crystal & symmetry & functional & electronic DOS at the Fermi energy [per eV per atom] \\
\hline
monoclinic LaPdSi & P21/c & r2SCAN & 0.39 \\
MgTa4Pt5 & P4/mmm & r2SCAN & 0.39 \\
monoclinic Zr8Fe2Zn & C2/m & r2SCAN & 0.80 \\
hexagonal SrNiCu & P-6m2 & r2SCAN & 0.51 \\